Simulation summary

TASK gives Ga<sub>3</sub>InSb<sub>4</sub> in #160 (remark: doubtful: the gap is so narrow that the bands may be inverted) a hole mass (harmonic mean over directions) of 0.059 m_e.

r2SCAN meta-GGA predicts that Hf2Mn3Fe in R-3m (+2% uniaxial strain along [0001]) (remark: doubtful; without LO-TO splitting) has a highest zone-center phonon of 325 cm-1.

N12 gives Cr<sub>2</sub>Ru in #227 a volume of 11.9 Å³/atom.

HSE06 hybrid DFT predicts that AlAsInSb in #59 has a theoretical band gap of 0.00 eV.

HSE06 hybrid DFT gives MgB<sub>2</sub>O<sub>4</sub> (magnesium metaborate) in #15 (remark: doubtful: it includes the strain energy of another functional's geometry) a formation energy of -2.67 eV/atom.

AM05 gives GaMnPtRh in #216 (at the lattice parameters of MnRhPtAl) a density of states within about 0.2 eV of the Fermi level of 0.559 states/eV per atom, a mean Fermi velocity of 4.191 10⁵ m/s, a spin polarisation near the Fermi level of -17.18 % and a largest spin moment on one atom of 3.651 μB.

HSE06 hybrid DFT predicts that Al<sub>3</sub>Sn in #221 (remark: doubtful: it includes the strain energy of another functional's geometry) has a formation energy of 0.19 eV/atom.

MACE-MPA-0 (machine-learned potential) gives Cu<sub>2</sub>ORb<sub>2</sub>Se in #38 (remark: without LO-TO splitting) a highest zone-center phonon of 572 cm-1.